r²SCAN gives the Li-Rh-In compound LiRhIn2 (Fm-3m) a volume-specific absorption cross-section σ_abs/V of a small sphere in H₂O (400–700 nm) of 21 μm²/μm³ and a volume-specific absorption cross-section σ_abs/V of a small sphere in H₂O (700–1350 nm) of 8.3 μm²/μm³.

r²SCAN gives the Sr-Au compound SrAu5 (R32) a volume-specific absorption cross-section σ_abs/V of a small sphere in H₂O (400–700 nm) of 30 μm²/μm³ and a volume-specific absorption cross-section σ_abs/V of a small sphere in H₂O (700–1350 nm) of 3.8 μm²/μm³.

r²SCAN gives the Y-Pd-Au compound Y5PdAu4 (P4/mmm) a volume-specific absorption cross-section σ_abs/V of a small sphere in H₂O (400–700 nm) of 32 μm²/μm³ and a volume-specific absorption cross-section σ_abs/V of a small sphere in H₂O (700–1350 nm) of 5.6 μm²/μm³.

r2SCAN+rVV10 gives La6Ir2SeS3 (C2/m) a volume-specific absorption cross-section σ_abs/V of a small sphere in H₂O (400–700 nm) of 8.8 μm²/μm³ and a volume-specific absorption cross-section σ_abs/V of a small sphere in H₂O (700–1350 nm) of 14 μm²/μm³.

r2SCAN+rVV10 gives TeSe (Pmmn) a volume-specific absorption cross-section σ_abs/V of a small sphere in H₂O (400–700 nm) of 18 μm²/μm³ and a volume-specific absorption cross-section σ_abs/V of a small sphere in H₂O (700–1350 nm) of 3.8 μm²/μm³.

r²SCAN gives Sc6In2ON (Fm-3m) a volume-specific absorption cross-section σ_abs/V of a small sphere in H₂O (400–700 nm) of 15 μm²/μm³ and a volume-specific absorption cross-section σ_abs/V of a small sphere in H₂O (700–1350 nm) of 3.4 μm²/μm³.

r²SCAN predicts that Sr2Ag2Au4Al (I4/mmm) has a volume-specific absorption cross-section σ_abs/V of a small sphere in H₂O (400–700 nm) of 22 μm²/μm³ and a volume-specific absorption cross-section σ_abs/V of a small sphere in H₂O (700–1350 nm) of 4.9 μm²/μm³.

r²SCAN predicts that the Ba-Ni-Zn compound Ba3Ni2Zn4 (C2/m) has a volume-specific absorption cross-section σ_abs/V of a small sphere in H₂O (400–700 nm) of 25 μm²/μm³ and a volume-specific absorption cross-section σ_abs/V of a small sphere in H₂O (700–1350 nm) of 6.0 μm²/μm³.

r²SCAN gives Cu7P (Fm-3m) a volume-specific absorption cross-section σ_abs/V of a small sphere in H₂O (400–700 nm) of 19 μm²/μm³ and a volume-specific absorption cross-section σ_abs/V of a small sphere in H₂O (700–1350 nm) of 2.1 μm²/μm³.

r2SCAN+rVV10 gives BiAlSe2 (R-3m) a volume-specific absorption cross-section σ_abs/V of a small sphere in H₂O (400–700 nm) of 19 μm²/μm³ and a volume-specific absorption cross-section σ_abs/V of a small sphere in H₂O (700–1350 nm) of 15 μm²/μm³.

r²SCAN predicts that the Ir-Ga compound Ir3Ga (Imm2) has a volume-specific absorption cross-section σ_abs/V of a small sphere in H₂O (400–700 nm) of 9.5 μm²/μm³ and a volume-specific absorption cross-section σ_abs/V of a small sphere in H₂O (700–1350 nm) of 3.4 μm²/μm³.

r²SCAN gives the Th-Rh-Sn compound ThRhSn (P-62m) a volume-specific absorption cross-section σ_abs/V of a small sphere in H₂O (400–700 nm) of 11 μm²/μm³ and a volume-specific absorption cross-section σ_abs/V of a small sphere in H₂O (700–1350 nm) of 3.0 μm²/μm³.

r2SCAN+rVV10 predicts that La4RuSeS2 (P2/m) has a volume-specific absorption cross-section σ_abs/V of a small sphere in H₂O (400–700 nm) of 14 μm²/μm³ and a volume-specific absorption cross-section σ_abs/V of a small sphere in H₂O (700–1350 nm) of 8.9 μm²/μm³.

r²SCAN predicts that CaLaPd5Ga2 (P4/mmm) has a volume-specific absorption cross-section σ_abs/V of a small sphere in H₂O (400–700 nm) of 19 μm²/μm³ and a volume-specific absorption cross-section σ_abs/V of a small sphere in H₂O (700–1350 nm) of 6.6 μm²/μm³.

r²SCAN predicts that the Sr-Ag-Zn-In compound SrAgZn2In (Imm2) has a volume-specific absorption cross-section σ_abs/V of a small sphere in H₂O (400–700 nm) of 27 μm²/μm³ and a volume-specific absorption cross-section σ_abs/V of a small sphere in H₂O (700–1350 nm) of 3.7 μm²/μm³.

r²SCAN predicts that the La-Mg-In compound La2MgIn5 (I4/mmm) has a volume-specific absorption cross-section σ_abs/V of a small sphere in H₂O (400–700 nm) of 19 μm²/μm³ and a volume-specific absorption cross-section σ_abs/V of a small sphere in H₂O (700–1350 nm) of 2.8 μm²/μm³.

r²SCAN predicts that the Ca-Sc-Zn compound CaSc3Zn4 (P4/mmm) has a volume-specific absorption cross-section σ_abs/V of a small sphere in H₂O (400–700 nm) of 19 μm²/μm³ and a volume-specific absorption cross-section σ_abs/V of a small sphere in H₂O (700–1350 nm) of 8.8 μm²/μm³.

r²SCAN predicts that the scandium chromium ruthenium boride Sc2CrRu5B2 (P4/mbm) has a volume-specific absorption cross-section σ_abs/V of a small sphere in H₂O (400–700 nm) of 11 μm²/μm³ and a volume-specific absorption cross-section σ_abs/V of a small sphere in H₂O (700–1350 nm) of 3.3 μm²/μm³.

r²SCAN gives the Ca-Mg-In compound CaMg6In2 (P4/mmm) a volume-specific absorption cross-section σ_abs/V of a small sphere in H₂O (400–700 nm) of 11 μm²/μm³ and a volume-specific absorption cross-section σ_abs/V of a small sphere in H₂O (700–1350 nm) of 3.0 μm²/μm³.

r²SCAN gives Hf3Ga (Cmcm) a volume-specific absorption cross-section σ_abs/V of a small sphere in H₂O (400–700 nm) of 17 μm²/μm³ and a volume-specific absorption cross-section σ_abs/V of a small sphere in H₂O (700–1350 nm) of 5.6 μm²/μm³.

r²SCAN predicts that the Sr-In-Sn compound Sr5In5Sn (P-6m2) has a volume-specific absorption cross-section σ_abs/V of a small sphere in H₂O (400–700 nm) of 19 μm²/μm³ and a volume-specific absorption cross-section σ_abs/V of a small sphere in H₂O (700–1350 nm) of 4.2 μm²/μm³.

r²SCAN gives the Hf-Ni-Zn compound HfNiZn (P-62m) a volume-specific absorption cross-section σ_abs/V of a small sphere in H₂O (400–700 nm) of 12 μm²/μm³ and a volume-specific absorption cross-section σ_abs/V of a small sphere in H₂O (700–1350 nm) of 6.5 μm²/μm³.

r²SCAN gives the Co-Au-Al compound CoAu3Al6 (P3m1) a volume-specific absorption cross-section σ_abs/V of a small sphere in H₂O (400–700 nm) of 11 μm²/μm³ and a volume-specific absorption cross-section σ_abs/V of a small sphere in H₂O (700–1350 nm) of 5.9 μm²/μm³.

r²SCAN predicts that the Ca-Cu compound Ca2Cu3 (Immm) has a volume-specific absorption cross-section σ_abs/V of a small sphere in H₂O (400–700 nm) of 30 μm²/μm³ and a volume-specific absorption cross-section σ_abs/V of a small sphere in H₂O (700–1350 nm) of 6.1 μm²/μm³.

r²SCAN gives Sr2CuAu4Ge3 (P-4m2) a volume-specific absorption cross-section σ_abs/V of a small sphere in H₂O (400–700 nm) of 20 μm²/μm³ and a volume-specific absorption cross-section σ_abs/V of a small sphere in H₂O (700–1350 nm) of 7.5 μm²/μm³.

r²SCAN predicts that the strontium iridium indium carbide Sr2IrInC (P4/mmm) has a volume-specific absorption cross-section σ_abs/V of a small sphere in H₂O (400–700 nm) of 31 μm²/μm³ and a volume-specific absorption cross-section σ_abs/V of a small sphere in H₂O (700–1350 nm) of 6.5 μm²/μm³.

r²SCAN gives the Y-Cu-Ga compound Y2Cu3Ga5 (P-4m2) a volume-specific absorption cross-section σ_abs/V of a small sphere in H₂O (400–700 nm) of 17 μm²/μm³ and a volume-specific absorption cross-section σ_abs/V of a small sphere in H₂O (700–1350 nm) of 6.6 μm²/μm³.

r²SCAN gives the niobium tin antimonide Nb6SnSb (Amm2) a volume-specific absorption cross-section σ_abs/V of a small sphere in H₂O (400–700 nm) of 11 μm²/μm³ and a volume-specific absorption cross-section σ_abs/V of a small sphere in H₂O (700–1350 nm) of 3.7 μm²/μm³.

r²SCAN gives Pa2H5 (Ibam) a volume-specific absorption cross-section σ_abs/V of a small sphere in H₂O (400–700 nm) of 24 μm²/μm³ and a volume-specific absorption cross-section σ_abs/V of a small sphere in H₂O (700–1350 nm) of 5.8 μm²/μm³.

r²SCAN gives AgSn2GeSe4 (P2/m) a volume-specific absorption cross-section σ_abs/V of a small sphere in H₂O (400–700 nm) of 11 μm²/μm³ and a volume-specific absorption cross-section σ_abs/V of a small sphere in H₂O (700–1350 nm) of 3.5 μm²/μm³.

r²SCAN gives the La-Fe-Al compound LaFeAl3 (Pm-3m) a volume-specific absorption cross-section σ_abs/V of a small sphere in H₂O (400–700 nm) of 11 μm²/μm³ and a volume-specific absorption cross-section σ_abs/V of a small sphere in H₂O (700–1350 nm) of 4.4 μm²/μm³.

r²SCAN predicts that the Ti-Ga compound Ti3Ga4 (I4/mmm) has a volume-specific absorption cross-section σ_abs/V of a small sphere in H₂O (400–700 nm) of 13 μm²/μm³ and a volume-specific absorption cross-section σ_abs/V of a small sphere in H₂O (700–1350 nm) of 5.9 μm²/μm³.